Simulation summary

With HSE, we obtain for triclinic Sn$_2$CdZnP$_3$As (#1) a lowest ω$_{opt}$(Γ) (< 0 if imaginary) of 67.63 cm^-1.

Calculations on hexagonal Cr$_3$Ta$_4$ (#191) (+2.4% [0001] uniaxial strain) with HISS+SOC yield a mean atomic volume of 15.4 Å³/atom.

Calculations on trigonal Ta$_2$SrBa$_3$S$_9$ (#164) with DD-r2SCANH yield a calculated band gap of 1.72 eV.

With GGA-PBEsol, we obtain for Al2BiSbO8 (Immm) a polycrystalline longitudinal sound velocity of 7.143 km s⁻¹, a transverse elastic wave velocity in the polycrystal of 3.994 km s⁻¹ and an elastic-constant Debye temperature T$_D$ of 599.9 K.